With HSE06 defect energies in mass action, we obtain for a 4H-SiC crystal grown in hydrogen (10^−1 bar, 1900 °C, anion share 1) with Al incorporated at 10^18.85 cm⁻³ (remark: hydrogen from H2 or its compound with the anion, whichever gives it the lower chemical potential) a log₁₀ of the hole density in cm⁻³ of 17.69, a log10 of the compensating charge density in cm⁻³ of 14.05 and a thermodynamic supersaturation of -0.878 eV.
With HSE06 defect energies with mass action, we obtain for WSe2 doped to 10^19.6 cm⁻³ with niobium, grown at 900 °C in 10^−3.5 bar of hydrogen with the anion chemical potential a fraction 0.3 of the way from the anion-poor to the anion-rich limit, and subsequently annealed at 425 °C a log₁₀ of the hole density in cm⁻³ of 18.76, a base-10 logarithm of the equilibrium solubility in cm⁻³ of 20.89 and a thermodynamic supersaturation of -0.745 eV.
Calculations on tantalum-doped WS2 with a dopant concentration of 10^17 cm⁻³, grown at 900 °C and anion share 0 with our DFT code (r2SCAN) yield a log₁₀ of the hole density in cm⁻³ of 16.80, an acceptor level above the valence band maximum of 0.110 eV and a thermodynamic supersaturation of -1.49 eV.
With VASP (PBEsol with hybrid band edges), we obtain for a sample of ZnTe grown at 800 °C (anion share 0.3) with 10^18.9 P and 10^19.5 S dopant atoms per cubic centimeter a log₁₀ of the hole density in cm⁻³ of 18.90, a log10 of the compensating charge density in cm⁻³ of 16.89, a base-10 logarithm of the equilibrium solubility in cm⁻³ of 18.85 and a thermodynamic supersaturation of 0.0232 eV.
Calculations on GaAs doped to 10^20.7 cm⁻³ with beryllium, grown at 1000 °C in 10^−1 bar of hydrogen with the anion chemical potential a fraction 0.65 of the way from the anion-poor to the anion-rich limit, and subsequently annealed at 550 °C with HSE (33% exact exchange) defect energies in mass action yield a log₁₀ of the hole density in cm⁻³ of 20.46 and a thermodynamic supersaturation of 0.213 eV.
Calculations on SnS doped to 10^19.95 cm⁻³ with sodium, grown at 700 °C in 10^−4 bar of hydrogen with the anion chemical potential a fraction 1 of the way from the anion-poor to the anion-rich limit, and subsequently annealed at 350 °C with VASP (PBEsol) (remark: hydrogen from H2 or its compound with the anion, whichever gives it the lower chemical potential) yield a log₁₀ of the hole density in cm⁻³ of 20.24, an acceptor level above the valence band maximum of 0.00140 eV and a thermodynamic supersaturation of -0.325 eV.